Within r²SCAN, PbZrBa2O6 [P4/mmm, #123] is found to have an average electron effective mass of 0.22 mₑ.